DFT results

francium magnesium zinc iodide Fr<sub>2</sub>MgZnI<sub>6</sub> (P-3m1) / r2SCAN+SOC / formation energy: -1.4 eV per atom
intermetallic LaCaPtAl (R3m) / DFT-PBEsol / formation energy: -0.6 eV per atom
intermetallic Ti<sub>3</sub>Cu<sub>2</sub>Al (P4/mmm) / r2SCAN-L / formation energy: -0.2 eV per atom
Mn<sub>3</sub>NPt antiperovskite / BEEF-vdW (remark: not the ground state) / formation energy: -0.3 eV per atom